Calculated properties

Crystal; Case; Functional; Remark; Result
reduced-density amorphous InGaZnO4 (ρ = 5.24 g cm⁻³); "O atom (of a hydroxyl; neighbours In at 2.11 Å (which has 5 O), Zn at 2.17 Å (4 O), Zn at 2.19 Å (4 O); H at 0.973 Å; 0.97 Å from the defect) at interstitial H (charge +1; as a hydroxyl; nearest metals In at 2.6 Å, Zn at 2.7 Å, Zn at 2.7 Å, Zn at 2.7 Å and Ga at 3.3 Å), 1 eV broadening, energy scale calibrated to ZnO's measured peak"; LAK with a full core hole on r2SCAN geometries; "such values missed their lab check; a learned potential made the glass"; "O K-edge absorption onset at a cross section of 0.25 Mb 533.50 eV; center of mass of the O K-edge XAS spectrum between 528 and 548 eV 539.04 eV; oxygen K-edge absorption peak energy (1st of 2 peaks) 537.3 eV; O K-edge XAS peak position (peak 2 of 2) 545.5 eV"
amorphous SiO2 with 4.1 OH per nm²; full inhibitor layer of butyl(dimethylamino)dimethylsilane (bound by SiMe2(nBu)(NMe2) + H* → SiC6H15* + C2H7N), 1.45 nm² cell, 2.1 molecules per nm²; ωB97M-V//r2SCAN+rVV10; "r2SCAN+rVV10 missed its lab check on layers' densities and losses; one patch of a glass that a learned potential made; the slab has a lower form"; "reaction energy per molecule, averaged over the layer -1.30 eV; ΔE_rxn for re-adsorbing the most weakly bound molecule -1.42 eV"
antipolar orthorhombic (Pbca) HfO2; clamped to the polar phase's (101) plane at -1% biaxial strain, in its own lowest orientation; DFT (LDA); not checked against measurements; "smallest of the three pseudocubic lattice parameters 4.928 Å; bpc (apc ≤ bpc ≤ cpc) 4.990 Å; max(apc, bpc, cpc) 5.169 Å"
Si(100)-(2×1) with two Cl per dimer, one on each dimer atom; reaction Cl* + SiH4 → H* + SiH3Cl, 1.18 nm² cell; optB88-vdW//r2SCAN+rVV10; not checked against measurements; reaction energy from the separated reactants to the separated products 0.04 eV
F atom loss from gaseous SiF(NH2)3 to form Si(NH2)3; -; CCSD(T)//ωB97X-D3(BJ); not checked against measurements; D_0 7.10 eV
Ru(0001) (clean surface); "tricarbonyl(trimethylenemethane)ruthenium adsorbed on a full inhibitor layer of 1-hexyne (bound by BuCCH → C6H9* + ½ H2; 6.3 per nm²), less one molecule per cell,, 1.57 nm² cell, gas at 10 Pa"; transition-state theory on optB88-vdW//r2SCAN+rVV10; "not checked against measurements; with estimated vibrations"; log10 of the equilibrium site occupancy (fraction of sites) by the intact molecule at 250 °C, neglecting reactions -9.0
thermal ALD of Mo on Mo(110) from MoCp(CO)2(NO), then (CH3)2NNH2; doses: 10 Pa for 2 s then 100 Pa for 10 s, with 5 s purges; a mean-field microkinetic model on optB88-vdW//rev-vdW-DF2 (worse than guessing on published processes); "this model missed its lab check; the model has no sink for the precursor's carbon, so any that stays limits growth; no growth of Mo, with solid C favoured; that may be false, as this functional puts deposition too far uphill"; "net areal density of Mo atoms added per cycle at 100 °C 0.00 atoms/nm²; net areal density of Mo atoms added per cycle at 200 °C 0.00 atoms/nm²; net areal density of Mo atoms added per cycle at 300 °C 0.00 atoms/nm²; net areal density of Mo atoms added per cycle at 400 °C 0.00 atoms/nm²"